Simulation summary

Q: What does r²SCAN+U give for BiMnO(PO4) (P-1)?
A: The distance to the next valence band of its spin is 0.00 eV.

Q: What does r²SCAN give for ThFe2Ge2 (I4/mmm)?
A: The colour CIELAB (L*) is 75, the colour CIELAB (a*) is 2, the colour CIELAB (b*) is 5 and the colour CIELAB (C*) is 5.

Q: What does r²SCAN give for La2Zr3Ge4 (P2_1/c)?
A: The plasma frequency is 1.90 eV, the rms Fermi velocity is 2.28 ×10⁵ m/s, the resistivity times mean free path is 33.6 ×10⁻¹⁶ Ω m², the lowest plasma frequency is 1.57 eV, the highest plasma frequency is 2.06 eV and the resistivity times mean free path along best axis is 29.9 ×10⁻¹⁶ Ω m².

Task: estimate the r²SCAN+U result for Na2AgPuBr6 (P21/c).
Answer: other spins edge below the valence band top 0.37 eV and other spins edge above the conduction band bottom 1.57 eV

Q: What does r²SCAN give for YAg2Al3 (P6/mmm)?
A: The field gradient Vzz (Y) is 3.89 ×10²¹ V/m², the field gradient's asymmetry (Y) is 0.00, the field gradient Vzz (Ag) is -3.68 ×10²¹ V/m², the field gradient's asymmetry (Ag) is 0.00, the field gradient Vzz (Al) is -0.36 ×10²¹ V/m² and the field gradient's asymmetry (Al) is 0.66.

Q: What does HSE give for Ba3HfV2O9 (C2)?
A: The sizes of the largest moments within atomic spheres (V) is 0.75 μB.

Q: What does r²SCAN give for Ca2InOsO6 (P2_1/c)?
A: The electrons per atom (filled shells, In 5s) is 0.5, the band centre from the valence band top (filled shells, In 5s) is -6.80 eV, the electrons per atom (filled shells, In 5p) is 0.7, the band centre from the valence band top (filled shells, In 5p) is -4.95 eV, the electrons per atom (filled shells, Os 5d) is 5.2 and the band centre from the valence band top (filled shells, Os 5d) is -4.43 eV.

Q: What does r²SCAN give for W3CrB4 (Amm2)?
A: The volume is 10.0 Å³ per atom.

Q: What does r²SCAN give for KSr2PuO5 (Immm)?
A: The electron mass (along c) is 24 m_e.

Task: estimate the r²SCAN result for Ca2MnPd3Sb4 (P-4m2).
Answer: mean Bader basin volume (Ca) 15.2 Å³, mean Bader basin volume (Mn) 15.2 Å³, mean Bader basin volume (Pd) 23.4 Å³ and mean Bader basin volume (Sb) 27.9 Å³

Q: What does r²SCAN give for YMg2Au4Al (R-3m)?
A: The interband ε2 (3 eV) is 9.6 and the interband ε2 (5 eV) is 5.1.

Q: What does r²SCAN give for CaRhAl11 (C2/m) (remark: metallic, and in good metals electrons carry most of the heat)?
A: The bulk over shear modulus is 2.04, the longitudinal sound speed is 6.73 km/s, the transverse sound speed is 3.67 km/s, the mean sound speed is 4.09 km/s, the Debye temperature is 475 K and the minimum lattice thermal conductivity is 1.2 W/(m K).

Q: What does r²SCAN+U give for RbAgPuBr6 (P-31c)?
A: The electrons per atom (filled shells, Rb 4p) is 6.0, the band centre from the valence band top (filled shells, Rb 4p) is -9.94 eV, the electrons per atom (filled shells, Ag 4d) is 9.9, the band centre from the valence band top (filled shells, Ag 4d) is -1.88 eV, the electrons per atom (filled shells, Pu 6d) is 2.2 and the electrons per atom (filled shells, Pu 5f) is 4.9.

Q: What does r²SCAN+rVV10 give for La4Bi2Te (I-42d)?
A: The electrons per atom (filled shells, La 5d) is 2.2, the band centre from the Fermi level (filled shells, La 5d) is -1.97 eV, the electrons per atom (filled shells, La 4f) is 0.1, the band centre from the Fermi level (filled shells, La 4f) is -1.62 eV, the electrons per atom (filled shells, Bi 6s) is 1.5 and the band centre from the Fermi level (filled shells, Bi 6s) is -10.89 eV.

Task: estimate the r²SCAN result for Hf6Rh7Ga16 (Fm-3m).
Answer: reflectance (450 nm) 50 %, reflectance (550 nm) 53 %, reflectance (633 nm) 49 % and reflectance (650 nm) 48 %

Q: What does r²SCAN+rVV10 give for SrPd2F6 (C2/m)?
A: The calculated least direct gap is 0.85 eV.

Q: What does r²SCAN give for SrCuSi (P6_3/mmc)?
A: The volume is 22.6 Å³ per atom.

Task: estimate the r²SCAN+rVV10 result for Fr3Bi2Cl9 (P-3m1).
Answer: formation energy -1.77 eV per atom

Q: What does r²SCAN shifted to the HSE06 gap give for LiNpSeS (R3m)?
A: The refractive index at long wavelengths is 2.73, the electronic permittivity is 7.45, the refractive index at 589 nm is 2.50, the birefringence at long wavelengths is 0.640, the birefringence at 589 nm is 0.414 and the onset of direct absorption at 1 per μm is 1.42 eV.

Task: estimate the r²SCAN+U result for BaTaV2O8 (P1).
Answer: largest spin moment within a sphere 0.62 μB and best other order less best altermagnet -64 meV per magnetic atom

Task: estimate the r²SCAN+rVV10 result for Rb4Zr6BCl18 (C2/m).
Answer: band centre from the valence band top (filled shells, Cl 3p) -4.19 eV

Task: estimate the r²SCAN result for AgGe2O2(AsO4) (C2/c).
Answer: bulk over shear modulus 2.36, longitudinal sound speed 4.42 km/s, transverse sound speed 2.30 km/s, mean sound speed 2.57 km/s, Debye temperature 323 K and minimum lattice thermal conductivity 0.89 W/(m K)

Q: What does r²SCAN shifted to the HSE06 gap give for NaLaNiH6 (P3m1)?
A: The refractive index at 589 nm (across c) is 4.30 and the refractive index at 589 nm (along c) is 2.86.

Task: estimate the r²SCAN+rVV10 result for Cs3NdPm2Te6 (C2/m).
Answer: electron effective mass 0.47 electron masses